DFT results

| Formula | Symmetry | Functional | Result |
|---|---|---|---|
| ZnCaO2 | Pnma | Boltzmann equation in r2SCAN | relative coherence contribution to the lattice thermal conductivity at 300 K (BTE, r2SCAN) 14.37 %; max/min LTC anisotropy at 300 K (DFT-r2SCAN + BTE) 2.04; lattice thermal conductivity along the least conductive direction at 300 K (r2SCAN) 2.60 W/(m·K); mean ratio of phonon line width to phonon frequency at 300 K (DFT-BTE, r2SCAN) 3.87 %; average κL at 300 K (BTE, r2SCAN) 3.59 W/(m·K) |
| AlZnAsSe | R3m | Boltzmann equation in r2SCAN+rVV10 | relative coherence contribution to the lattice thermal conductivity at 300 K (BTE, r2SCAN) 0.00 %; max/min LTC anisotropy at 300 K (DFT-r2SCAN + BTE) 1.21; lowest directional κL at 300 K (r2SCAN, phonon BTE) 16.88 W/(m·K); mean ratio of phonon line width to phonon frequency at 300 K (DFT-BTE, r2SCAN) 0.60 %; mean phonon thermal conductivity κph at 300 K calculated using r2SCAN with van der Waals corrections 19.2 W/(m·K) |
| ordered Sc0.25Al0.75N | Cm | Boltzmann equation in r2SCAN | relative coherence contribution to the lattice thermal conductivity at 300 K (BTE, r2SCAN) 0.00 %; max/min LTC anisotropy at 300 K (DFT-r2SCAN + BTE) 1.53; lowest directional κL at 300 K (r2SCAN, phonon BTE) 70.06 W/(m·K); mean ratio of phonon line width to phonon frequency at 300 K (DFT-BTE, r2SCAN) 0.30 %; average κL at 300 K (BTE, r2SCAN) 84.56 W/(m·K); mean phonon thermal conductivity κph at 300 K and 20 nm grain size calculated with the r2SCAN functional 17.5 W/(m·K) |
| CdBeSi2Sb4 | I-4 | Boltzmann equation in r2SCAN | relative coherence contribution to the lattice thermal conductivity at 300 K (BTE, r2SCAN) 0.24 %; max/min LTC anisotropy at 300 K (DFT-r2SCAN + BTE) 1.29; lowest directional κL at 300 K (r2SCAN, phonon BTE) 12.55 W/(m·K); mean ratio of phonon line width to phonon frequency at 300 K (DFT-BTE, r2SCAN) 0.49 %; mean phonon thermal conductivity at 300 K calculated with the r2SCAN functional 14.9 W/(m·K) |